First-principles data

Crystal & Symmetry & Case & Method & Result \\
\hline
Ti3CuZn2 & P4/mmm & - & optPBE-vdW & density of states within about 0.4 eV of the Fermi level 1.166 states/eV per atom \\
Zr₄ZnN₃ & P6₃/mmc & neutral vacant Zr site (VZr) (6-fold site), supercell size: 48 atoms & DFT-PBEsol & density of states within about 0.4 eV of the Fermi level 0.469 states/eV per atom \\
PdAl₃ & Pnma & neutral vacant Al site (VAl) (site 1 of 2), supercell size: 32 atoms & DFT-HSE06 & density of states within about 0.4 eV of the Fermi level 0.252 states/eV per atom \\
V₃Cr₃W₂ & C2 & - & DFT-r2SCAN & density of states within about 0.4 eV of the Fermi level 0.713 states/eV per atom; energy of mixing from V3W and Cr3W in the Immm structure -62.59 meV/atom \\
Ti₂WMoTe₈ & P6̄m2 & substitutional Cr impurity at the W site (CrW), 1-in-4 replacement & MS-PBEl & density of states within about 0.4 eV of the Fermi level 0.351 states/eV per atom; spin polarisation near the Fermi level -3.89 %; net spin moment of the cell 0.123 μB; largest spin moment on one atom 2.397 μB \\
BaMg6Ga4 & P-6m2 & neutral Ga vacancy (9-fold site), 33-atom cell & HISS & density of states within about 0.4 eV of the Fermi level 0.291 states/eV per atom \\
Pd₂SnP & Pnma & substitutional S impurity at the P site (SP), 1-in-8 replacement & DFT-HSE06 & density of states within about 0.4 eV of the Fermi level 0.241 states/eV per atom \\
Ti₅Co₂ & P1̄ & substitutional Sc impurity at the Ti site (ScTi) (12-fold site), 1-in-20 replacement & DFT-r2SCAN & density of states within about 0.4 eV of the Fermi level 0.918 states/eV per atom \\
NbMoN & P3m1 & neutral Nb self-interstitial (Nbᵢ), supercell size: 27 atoms & DFT-r2SCAN & density of states within about 0.4 eV of the Fermi level 0.491 states/eV per atom \\
Sc₁₂In₃Sn & P4/mmm & substitutional Mg impurity at the In site (MgIn) (site 1 of 2), 1-in-6 replacement & DFT-r2SCAN & density of states within about 0.4 eV of the Fermi level 1.443 states/eV per atom \\
In₆GaN₂As₅ & R3m & neutral Ga self-interstitial (Gaᵢ), supercell size: 42 atoms & DFT-PBEsol & density of states within about 0.4 eV of the Fermi level 0.129 states/eV per atom \\
Ti₂TaNbN₄ & I4/mmm & - & TM & density of states within about 0.4 eV of the Fermi level 0.444 states/eV per atom \\
Cu4TlS3 & P4/mmm & - & DFT-HSE06 & density of states within about 0.4 eV of the Fermi level 0.351 states/eV per atom \\
Rh2Pt3 & I4/mmm & neutral Rh vacancy, 45-atom cell & DFT-PBEsol & density of states within about 0.4 eV of the Fermi level 1.530 states/eV per atom \\
Cu₂AsSe₂S & Cmc2₁ & - & DFT (LDA) & density of states within about 0.4 eV of the Fermi level 0.529 states/eV per atom \\
La₂AuGa₇ & P4̄m2 & - & DFT-PBEsol & density of states within about 0.4 eV of the Fermi level 0.312 states/eV per atom \\